Simulation summary

r2SCAN gives an O vacancy holding one H (charge 0; as H on metal; the missing O was bonded to 2 In and 1 Zn; nearest metals In at 1.9 Å, In at 2.1 Å, Zn at 2.1 Å, Ga at 3.3 Å and Zn at 3.4 Å) in amorphous InGaZnO4 (cooled at 3 K/ps) (remark: not checked against measurements; a learned potential made the glass; it may ionize in a larger cell; this form is never the stable one in HSE06) a standard deviation of the full EPR spectrum due to In, Ga and H hyperfine splittings of 391.6 mT, an rms width of the whole ESR spectrum from In, Ga and H hyperfine coupling with the dominant nucleus omitted of 165.7 mT and a spin delocalization (participation ratio, fraction of the ~170-atom cell) of 0.062.